crystal  symmetry  method  remark  result
Sc-Ni-Al compound ScNi3Al2  P6/mmm, #191  r2SCAN meta-GGA  -  absorption of a small sphere in water (400 to 700 nm) 21 μm²/μm³; absorption of a small sphere in water (700 to 1350 nm) 4.8 μm²/μm³
zinc manganese tantalum oxide (Zn3Mn2Ta4O16)  P1, #1  HSE06 hybrid DFT  -  calculated least direct gap 3.22 eV; calculated band gap with spin-orbit coupling 3.15 eV
zirconium ruthenium carbide (Zr2Ru6C)  Fm-3m, #225  r2SCAN meta-GGA  -  mean Bader basin volume (Zr) 12.0 Å³; mean Bader basin volume (Ru) 16.0 Å³; mean Bader basin volume (C) 7.4 Å³
thallium terbium bismuth telluride (Tl3TbBi2Te6)  C2/m, #12  r2SCAN+rVV10 shifted to the HSE06 gap  4f levels left out  calculated onset above band gap 0.39 eV; onset of direct absorption at 10 per μm 1.88 eV; direct absorption at 589 nm 28 per μm; efficiency of an ideal solar cell 0.5 μm thick by direct absorption 21.4 %
yttrium cobalt silicide (Y12Co6Si)  Im-3, #204  r2SCAN meta-GGA  -  log moment slope with log volume 2.83; hydrostatic bulk modulus 55.6 GPa
yttrium nickel copper germanide (Y2Ni4CuGe3)  P-4m2, #115  r2SCAN meta-GGA  -  absorption of a small sphere in water (400 to 700 nm) 23 μm²/μm³; absorption of a small sphere in water (700 to 1350 nm) 6.6 μm²/μm³
rubidium actinium hafnium oxide (Rb3Ac3HfO8)  R-3m, #166  r2SCAN shifted to the HSE06 gap  -  refractive index at long wavelengths 1.81; electronic permittivity 3.29; refractive index at 589 nm 1.85; birefringence at long wavelengths 0.095; birefringence at 589 nm 0.104; Abbe number 35
gold indium telluride (AuInTe2)  P3m1, #156  r2SCAN+rVV10  -  formation energy -0.21 eV per atom
Ba-Au-Al compound BaAu2Al3  Cmcm, #63  r2SCAN meta-GGA  -  states at the Fermi level 0.21 per eV per atom
gallium rhodium oxide (GaRhO3)  R-3, #148  r2SCAN shifted to the HSE06 gap  -  refractive index at long wavelengths 2.38; electronic permittivity 5.67; refractive index at 589 nm 2.49; birefringence at long wavelengths 0.051; birefringence at 589 nm 0.079; Abbe number 15
Pt-In-Sn compound Pt12In3Sn  P4/mmm, #123  r2SCAN meta-GGA  -  plasma frequency 3.52 eV; rms Fermi velocity 3.23 ×10⁵ m/s; resistivity times mean free path 14.1 ×10⁻¹⁶ Ω m²; lowest plasma frequency 3.11 eV; highest plasma frequency 3.70 eV; resistivity times mean free path along best axis 12.8 ×10⁻¹⁶ Ω m²
cesium rhodium plutonium sulfide (CsRhPuS3)  P21/m, #11  r2SCAN+rVV10  -  formation energy -1.40 eV per atom